{"formula": "weberite-type Y3TaO7(0 1 1)", "sg": "C2221, no. 20", "xc": "DFT-r2SCAN", "ionization energy [eV]": 6.43}